Computed values

- Sn2TiTe3Se3 in P1: r2SCAN+rVV10 (remark: doubtful: it includes the strain energy of another functional's geometry) energy of mixing ΔE_mix (reference states: Sn2TiSe6 and Sn2TiTe6, both in space group P-31m) 4.185 meV per atom
- Sn2TiTe2Se4 in C2/m: mBEEF (remark: doubtful: it includes the strain energy of another functional's geometry) energy of mixing ΔE_mix (reference states: Sn2TiSe6 and Sn2TiTe6, both in space group P-31m) 17.54 meV per atom